Simulation summary

Mg3TiRh4 in R-3m by DFT-HSE06 (remark: doubtful: it includes the strain energy of another functional's geometry) → energy of formation -0.84 eV/atom
Co3Pd in Pm-3m, (111) surface, 4.1 Å film by EAM (force field) → surface energy 1.79 J/m2
Y4In2O in P21/m by DFT-r2SCAN → energy of formation -1.34 eV/atom
Rh6Mg4InGa in I4/mmm by DFT-r2SCAN → density 8.393 g/cm³, mean distance to the nearest neighbour 2.666 Å, lattice constant a 4.380 Å, lattice constant c 18.55 Å, mean distance from In to its 8 nearest neighbours 2.662 Å, mean distance from Ga to its 8 nearest neighbours 2.662 Å
Bi2Sb4S2Te7 in P3m1, Cl on the Te site (site 5 of 7), on 1 of 21 sublattice sites by SOGGA → calculated gap between filled and empty levels 0.000 eV
K2Na3LiNi2O4 in C222 by DFT-PBEsol (remark: doubtful: the average over energy may be far from the value at the Fermi level itself, and can even change the other way) → density of states within about 0.4 eV of the Fermi level 0.448 states/eV per atom
Cd3Hg2SeTe4(100) in Imm2, 4.6 Å thick by vdW-DF3-opt2 → ionization energy 5.38 eV
Ti4GeN2O in Amm2 by DFT-r2SCAN → density of states within about 0.4 eV of the Fermi level 0.491 states/eV per atom
rhombohedral BaBiO3 in R-3, (10-10) surface, 7.1 Å film by DFT-HSE06 (remark: doubtful: this k-mesh is coarse for a metal) → ionization energy 5.71 eV
Si3C4 in Imm2, B on the C site (site 6 of 8), x_B = 12.5% by vdW-DF2 → density of states within about 0.4 eV of the Fermi level 0.052 states/eV per atom
Co3Si in P6_3/mmc, Mg on the Co site, on 1 of 18 sublattice sites by DFT (LDA) → density of states within about 0.4 eV of the Fermi level 1.361 states/eV per atom
LaPtBN(100) in P4/nmm, 9.5 Å thick by DFT-r2SCAN → work function 3.05 eV
Zr3AgZn2 in P4/mmm, Hf on the Zr site (13-fold site), on 1 of 12 sublattice sites by WC → density of states within about 0.4 eV of the Fermi level 0.867 states/eV per atom
Ba2Pt4Ga3Sb in C222, Pd on the Pt site (site 1 of 3), on 1 of 12 sublattice sites by DFT-PBEsol → density of states within about 0.4 eV of the Fermi level 0.423 states/eV per atom
HfNb5Pd4Al6 in Amm2 by DFT-HSE06 → volume 16.9 Å³/atom
CdGa2HfO6 in P-3m1 by DFT-PBEsol (remark: without LO-TO splitting) → top optical phonon 768 cm-1
AgC4N3 in Ima2, sheet, 1 layer by r2SCAN+D4 → calculated band gap 3.75 eV
FeCo6Ni2 in Immm by EAM (force field) → bulk modulus 171 GPa
Y2P2TeSe in P-1 by BLYP (remark: doubtful: it includes the strain energy of another functional's geometry) → energy of mixing from YPSe and YPTe in the P21/m structure 27.52 meV/atom
MgI2 in P3m1, sheet, 1 layer by HSEsol → calculated smallest direct gap 5.017 eV, hole mass (harmonic mean over directions) 0.590 m_e
PbGe2Br6, neutral Pb-on-Ge antisite in a sheet, 27-atom cell by DFT-PBEsol → ionization energy 6.51 eV
HfNbSeTe3 in Pm by vdW-DF-cx → density of states within about 0.4 eV of the Fermi level 0.515 states/eV per atom
HfTiZr2S8 in C2 by HSE06+D3 → onset of strong absorption (10 per μm) 2.262 eV, reflectance at 589 nm 31.75 %, refractive index at 589 nm 3.578, extinction coefficient at 589 nm 0.116, refractive index at 193 nm 2.494, extinction coefficient at 193 nm 1.527
Mn2Co3Ge in P-3m1 by DFT-HSE06 → density of states within about 0.4 eV of the Fermi level 0.304 states/eV per atom, spin polarisation near the Fermi level -23.75 %, largest spin moment on one atom 3.585 μB